Simulation summary

## PdSi2Ti (010) in P21/m, 7.0 Å film
r²SCAN results
γ_surf: 1.43 J m-2

## NiRuSi2 (110) in P4/mmm, 8.2 Å film
PBE results
remark: doubtful: it includes the strain energy of another functional's geometry
γ_surf: 0.92 J m-2

## wilkmanite (Ni3Se4) in C2/m, (001) facet, 10.5 Å film
BLYP results
remark: doubtful: it includes the strain energy of another functional's geometry
γ_surf: 0.71 J m-2

## CN5Ti6 (100) in C2/m, 4.5 Å film
PBE results
γ_surf: 2.74 J m-2